amorphous Hf<sub>0.53</sub>W<sub>0.28</sub>Ge<sub>0.12</sub>Ti<sub>0.07</sub>O<sub>2.28</sub>; r2SCAN+rVV10 (remark: a learned potential made the glass; the cells have voids); minimum thermal conductivity κ<sub>min</sub> at 300 K from the Cahill model: 0.73 W/mK; high-T Cahill-Watson-Pohl minimum thermal conductivity: 0.77 W/mK; longitudinal speed of sound: 3.84 km s⁻¹; transverse acoustic velocity: 2.15 km s⁻¹
amorphous Sn<sub>0.44</sub>Zn<sub>0.3</sub>Si<sub>0.14</sub>In<sub>0.12</sub>O<sub>1.64</sub>; r2SCAN+rVV10 (remark: a learned potential made the glass); minimum thermal conductivity κ<sub>min</sub> at 300 K from the Cahill model: 0.94 W/mK; high-T Cahill-Watson-Pohl minimum thermal conductivity: 1.1 W/mK; longitudinal speed of sound: 5.12 km s⁻¹; transverse acoustic velocity: 2.59 km s⁻¹
amorphous Sn44In29Zn17W10 oxide; r2SCAN+rVV10 (remark: a learned potential made the glass); minimum thermal conductivity κ<sub>min</sub> at 300 K from the Cahill model: 0.87 W/mK; high-T Cahill-Watson-Pohl minimum thermal conductivity: 0.96 W/mK; longitudinal speed of sound: 4.64 km s⁻¹; transverse acoustic velocity: 2.44 km s⁻¹
amorphous Zn<sub>0.5</sub>Ge<sub>0.3</sub>W<sub>0.2</sub>O<sub>1.7</sub>; r2SCAN+rVV10 (remark: a learned potential made the glass); minimum thermal conductivity κ<sub>min</sub> at 300 K from the Cahill model: 0.79 W/mK; high-T Cahill-Watson-Pohl minimum thermal conductivity: 0.86 W/mK; longitudinal speed of sound: 4.20 km s⁻¹; transverse acoustic velocity: 2.22 km s⁻¹